Calculated properties

r2SCAN run on monoclinic SrAg3Ga9 intermetallic (space group C2/m) finished: plasma energy ħω_p = 5.62 eV, root-mean-square Fermi velocity = 8.52 ×10⁵ m/s, product of resistivity and mean free path = 14.0 ×10⁻¹⁶ Ω m², ħω_p,min = 4.56 eV, largest intraband plasma frequency = 6.32 eV, resistivity × MFP along the best axis = 11.8 ×10⁻¹⁶ Ω m²
r2SCAN run on tetragonal La2IrGa10 intermetallic (space group I4/mmm) finished: plasma energy ħω_p = 3.59 eV, root-mean-square Fermi velocity = 5.85 ×10⁵ m/s, product of resistivity and mean free path = 24.3 ×10⁻¹⁶ Ω m², ħω_p,min = 2.73 eV, largest intraband plasma frequency = 3.96 eV, resistivity × MFP along the best axis = 20.6 ×10⁻¹⁶ Ω m²
r2SCAN run on LaPt2Al9 (space group I41/amd) finished: plasma energy ħω_p = 3.37 eV, root-mean-square Fermi velocity = 5.28 ×10⁵ m/s, product of resistivity and mean free path = 25.2 ×10⁻¹⁶ Ω m², ħω_p,min = 2.44 eV, largest intraband plasma frequency = 4.70 eV, resistivity × MFP along the best axis = 14.3 ×10⁻¹⁶ Ω m²
r2SCAN run on tetragonal Y5Co2Ag intermetallic (space group I4/mcm) finished: plasma energy ħω_p = 1.82 eV, root-mean-square Fermi velocity = 2.06 ×10⁵ m/s, product of resistivity and mean free path = 33.2 ×10⁻¹⁶ Ω m², ħω_p,min = 1.62 eV, largest intraband plasma frequency = 1.91 eV, resistivity × MFP along the best axis = 30.7 ×10⁻¹⁶ Ω m²